1. TaW3Ag [Cm], +2% uniaxial strain along [001]: PET-OMAD-S (machine-learned potential) V/N 16.3 A^3/atom
2. Cu2HgSnS4 [I-42m]: PBE+D3 (remark: doubtful: it includes the strain energy of another functional's geometry) E_f -0.35 eV per atom